With GFN1-xTB (tight binding), we obtain for PbSi7C8 in P3m1 a mean atomic volume of 11.9 A^3/atom.

With r2SCAN+rVV10, we obtain for AgCuAl2 in P-6m2 (+3% biaxial strain in the (10-10) plane) a calculated bandgap energy of 0.00 eV.

With GW (G0W0 from PBE), we obtain for tetragonal hafnium dioxide (ε_biax = +2% in the (001) plane) a calculated bandgap energy of 5.78 eV. Experiment gives unstrained HfO2 (monoclinic, P21/c) a band gap of 5.8 eV.

Calculations on GeSi2O6 in C2 (ε_biax = -0.75% in the (100) plane) with rigid-ion Morse (force field) yield a ΔE vs. the undeformed cell of 0.315 meV atom⁻¹ and a mean in-plane stress σ∥ (positive = tensile) of -0.490 GPa.

Calculations on ordered W0.5Mo0.5Al5 in P312 with PET-OMAD-S (machine-learned potential) yield a formation enthalpy of -0.19 eV per atom.

With PET-MAD-S 1.6 (machine-learned potential), we obtain for ordered YSc0.5Al0.5N2 in R3m a mean atomic volume of 12.2 A^3/atom.

With CHGNet 0.3.0 (machine-learned potential), we obtain for B2 ScAg in Pm-3m a shear modulus (VRH average) of 5.51 GPa, a Hill-averaged Young's modulus of 16.05 GPa, an elastic constant C11 of 65.44 GPa, an elastic constant C12 of 62.46 GPa, an elastic constant C44 of 12.12 GPa and a Voigt-Reuss-Hill Poisson ratio ν_VRH of 0.458.

Calculations on TiRuIr2O8 in Cmm2 (+1.6% uniaxial strain along [010]) with PW91 yield a D(E) averaged from about 0.4 eV below to about 0.4 eV above EF of 0.502 states/eV per atom.